DFT results

The (311) surface of MgCu5 (F-43m) was studied in DFT-r2SCAN, where its E<sub>surf</sub> equals 1.44 J/m^2. Within r2SCAN+rVV10, the (0001) facet of potassium gold antimonide K<sub>3</sub>Au<sub>3</sub>Sb<sub>2</sub> (R-3m) (remark: may be polar) is found to have an E<sub>surf</sub> of 0.43 J/m^2. Within r2SCAN+rVV10, the (001) facet of As<sub>3</sub>TeSe<sub>6</sub> (P2<sub>1</sub>/m) (remark: perhaps lowered by a distortion) is found to have an E<sub>surf</sub> of 0.29 J/m^2. Within DFT-PBEsol, the (0001) facet of Ti<sub>2</sub>CdC MAX phase is found to have an E<sub>surf</sub> of 1.58 J/m^2. Within DFT-r2SCAN, the (20-21) surface of YAgSn (P-62m) is found to have an E<sub>surf</sub> of 1.10 J/m^2. Within DFT-r2SCAN, the (211) facet of CoPt<sub>7</sub> intermetallic (Fm-3m) is found to have an E<sub>surf</sub> of 2.04 J/m^2. The (210) facet of hafnium chromium silicide HfCrSi (Pnma) was studied in DFT-r2SCAN, where its E<sub>surf</sub> equals 1.99 J/m^2. The (11-22) facet of LiTi<sub>2</sub>Ir<sub>3</sub> intermetallic (P-3m1) was studied in DFT-r2SCAN, where its E<sub>surf</sub> equals 2.78 J/m^2. The (110) facet of thallium palladium bromide Tl<sub>2</sub>PdBr<sub>4</sub> (P4/mmm) was studied in r2SCAN+rVV10, where its E<sub>surf</sub> equals 0.26 J/m^2. The (0001) surface of 3R-NbS2 (R3m) was studied in r2SCAN+rVV10, where its E<sub>surf</sub> equals 0.19 J/m^2. The (110) facet of yttrium rhodium carbide Y<sub>8</sub>Rh<sub>5</sub>C<sub>12</sub> (C2/m) was studied in DFT-r2SCAN, where its E<sub>surf</sub> equals 1.70 J/m^2. Within r2SCAN+U+rVV10, the (101) facet of cesium nickel oxide Cs<sub>2</sub>NiO<sub>2</sub> (I4/mmm) is found to have an E<sub>surf</sub> of 0.38 J/m^2.